{"compound": "triclinic C32H16Cl2GeN8", "space_group": "P-1", "method": "r²SCAN+rVV10 shifted to the HSE06 gap", "RI at 589 nm": 0.77}
{"compound": "Rb2CuBr7", "space_group": "I4/mmm", "method": "r²SCAN+rVV10 shifted to the HSE06 gap", "RI at 589 nm": 1.67}
{"compound": "orthorhombic Sr2CeInS5", "space_group": "Cmc2_1", "method": "r²SCAN+rVV10 shifted to the HSE06 gap", "a-axis refractive index at 589 nm": 2.25, "RI at 589 nm (along b)": 2.24, "index of refraction along c at a wavelength of 589 nm": 2.26}
{"compound": "triclinic NaCu2PaCl8", "space_group": "P-1", "method": "r²SCAN+rVV10 shifted to the HSE06 gap", "RI at 589 nm": 1.50, "α_dir(589 nm) [per μm]": 10}
{"compound": "triclinic C18H12F4", "space_group": "P-1", "method": "r²SCAN+rVV10 shifted to the HSE06 gap", "RI at 589 nm": 2.74}
{"compound": "monoclinic PtAu(SO4)2", "space_group": "C2/m", "method": "r²SCAN shifted to the HSE06 gap", "RI at 589 nm": 1.27}
{"compound": "trigonal BaPbOsO6", "space_group": "P312", "method": "r²SCAN shifted to the HSE06 gap", "RI at 589 nm": 0.96}
{"compound": "tetragonal K2CuAuBr6", "space_group": "I4/mmm", "method": "r²SCAN+rVV10 shifted to the HSE06 gap", "RI at 589 nm": 1.50}
{"compound": "triclinic GaCrF3", "space_group": "P-1", "method": "r²SCAN+U+rVV10 shifted to the HSE06 gap", "refractive index at 589 nm in a direction 36° from the a axis": 1.89, "589 nm refractive index for polarization 36° off the c-axis": 1.93, "RI at 589 nm (vibration direction 49° from b)": 5.80}
{"compound": "tetragonal BaBiTe2F", "space_group": "P4/nmm", "method": "r²SCAN shifted to the HSE06 gap + spin-orbit coupling", "RI at 589 nm": 2.09}
{"compound": "triclinic AlTi3S6", "space_group": "P-1", "method": "r²SCAN shifted to the HSE06 gap", "RI at 589 nm": 1.79}
{"compound": "rhombohedral Li3Ce3PaS8", "space_group": "R-3m", "method": "r²SCAN shifted to the HSE06 gap", "index of refraction at 589 nm for light polarized perpendicular to the c-axis": 2.18, "index of refraction along c at a wavelength of 589 nm": 2.22}